DFT results

SevenNet-l3i5 (machine-learned potential) gives manganese metastannate (R32, #155) (remark: not the ground state) a bulk modulus of 143 GPa. Measurements on MnSnO3 (perovskite, Pnma) find a bulk modulus of 196 GPa (powder, isothermal, high-pressure phase, extrapolated to zero pressure, K' assumed 4, diamond anvil cell XRD).